Calculated properties

We ran hybrid DFT (HSE06) on the (101) surface of TiTa4Mo5 (P4/mmm) (9.4 Å film) (remark: doubtful: it includes the strain energy of another functional's geometry) and found that its surface energy is 3.10 J m⁻².

When a (010) slab of HfCo₆Zn₅ (Cmmm, orthorhombic) (12.2 Å thick film) is calculated with MACE-MPA-0 (machine-learned potential), the surface energy is 1.58 J m⁻².

When a (110) slab of Y₃Ru₂Au (P4/mmm, tetragonal) (12.0 Å thick film) is calculated with DFT (LDA) (remark: doubtful: it includes the strain energy of another functional's geometry), the surface energy is 1.73 J m⁻².

We ran HSE12 on a (110) slab of Sc₃Rh₂Pt (P4/mmm, tetragonal) (9.1 Å thick film) (remark: doubtful: it includes the strain energy of another functional's geometry) and found that its surface energy is 1.59 J m⁻².

We ran hybrid DFT (HSE06) on the (101) surface of RbSrSb (P4/nmm) (9.3 Å film) and found that its surface energy is 0.30 J m⁻².

When a (001) slab of ordered Sb₂Se₁.₅Te₁.₅ (Immm, orthorhombic) (10.8 Å thick film) is calculated with DFT (LDA) (remark: doubtful: it includes the strain energy of another functional's geometry), the surface energy is 0.26 J m⁻².

When the (100) surface of Cu2SiSSe2 (Cmc21) (11.4 Å film) is calculated with DFT (r2SCAN), the surface energy is 0.17 J m⁻².

When a (001) slab of Nb₄Ru (C2/m, monoclinic) (8.5 Å thick film) is calculated with r²SCAN+SOC (remark: doubtful: it includes the strain energy of another functional's geometry), the surface energy is 2.59 J m⁻².

We ran SevenNet-l3i5 (machine-learned potential) on the (100) surface of La6ZnIn (I4/mmm) (10.6 Å film) and found that its surface energy is 0.39 J m⁻².

We ran SevenNet-l3i5+D3(BJ) (machine-learned potential) on a (001) slab of Sr₂Sc₂O₅ (C2/m, monoclinic) (11.1 Å thick film) (remark: doubtful: the cells may differ in a second way, such as a distortion that only some of them made, so their differences needn't come from the stated change) and found that its surface energy is 1.26 J m⁻².

We ran PET-OMat-S (machine-learned potential) on a (110) slab of VPtGa (I4mm, tetragonal) (9.8 Å thick film) and found that its surface energy is 1.65 J m⁻².

We ran DFT (LDA) on a (100) slab of InGaSSe (Pmn2₁, orthorhombic) (3.9 Å thick film) and found that its surface energy is 0.33 J m⁻².